{"compound": "amorphous InGaZnO4 of low density (4.75 g/cm³)", "system": "O atom (neighbours Ga at 1.79 Å (which has 3 O), Zn at 1.87 Å (3 O), In at 2.18 Å (5 O); 3.29 Å from the defect) at an O vacancy (charge +1; the missing O was bonded to 2 In and 1 Ga; nearest metals In at 1.6 Å, Ga at 1.9 Å, Zn at 2.5 Å, In at 2.8 Å and Ga at 3.0 Å)", "method": "r²SCAN", "remark": "not checked against measurements; a learned potential made the glass; this form is never the stable one in HSE06", "¹⁷O Fermi contact term [MHz]": -24.0, "¹⁷O hyperfine tensor eigenvalue closest to zero [MHz]": -12.4, "¹⁷O hyperfine tensor eigenvalue of second-largest magnitude [MHz]": -13.0, "largest-magnitude principal component of the oxygen-17 hyperfine interaction [MHz]": -46.5}